Q: What does r2SCAN meta-GGA give for an In atom (bonded to 5 O; to 6 O without the defect; 1.89 Å from the defect) at an O vacancy (charge 0; the missing O was bonded to 2 In and 1 Zn; nearest metals Zn at 1.6 Å, In at 1.9 Å, In at 1.9 Å, Ga at 3.3 Å and Zn at 3.6 Å) in amorphous InGaZnO$_{4}$ cooled from the melt at 3 K/ps (remark: not checked against measurements; a learned potential made the glass; with the core hole its sign may differ)?
A: The initial-state contribution to the In 1s binding energy shift from the average over In atoms in the defect-free film is 0.40 eV and the change in the atom's initial-state In 1s binding energy on introducing the defect is 0.59 eV.

Q: What does ωB97M-V//r²SCAN+rVV10 give for the reaction [C4H7O2]* + Ru(tmm)(CO)3 → [C4H7O2]Ru(tmm)(CO)2* + CO (Ru(tmm)(CO)3 = tricarbonyl(trimethylenemethane)ruthenium) at a full inhibitor layer of butanoic acid (bound by nPrCOOH + OH* → C4H7O2* + H2O; 0.7 per nm²) on methylated amorphous SiO2 (a model of SiOCH), with 2.8 Si-CH3 and 1.4 OH per nm² (1.45 nm² cell) (remark: not checked against measurements; one patch of a glass that a learned potential made; the slab may have a lower form)?
A: The reaction energy from the separated reactants to the adsorbed products is 0.68 eV and the overall reaction energy, separated reactants to separated products is 0.87 eV.